formula, space group, method, total magnetic moment per atom [Bohr magnetons per atom]
K7NaZn4Ge4O15(O2), P21, r2SCAN meta-GGA, 0.00
tetragonal Ag2BaSe4Si, #121, r2SCAN meta-GGA, 0.00
Ba2SnP2Te, Pnma, r²SCAN+rVV10, 0.00
orthorhombic AuHgIrPtZr2, #38, r2SCAN meta-GGA, 0.00
hexagonal N8Nb4Ta3, #187, r2SCAN meta-GGA, 0.00
cubic BMg2Pd6, #225, r2SCAN meta-GGA, 0.00
orthorhombic BW, #62, r2SCAN meta-GGA, 0.00
orthorhombic HfNORb, #61, r²SCAN+rVV10, 0.00
rhombohedral Co4Fe5Si, #166, r2SCAN meta-GGA, 1.99
hexagonal BrC4Ga3Hf6Sc2, #187, r2SCAN meta-GGA, 0.00
orthorhombic AlO4V, #63, r2SCAN meta-GGA, 0.00
MoGaGe, Fdd2, r2SCAN meta-GGA, 0.00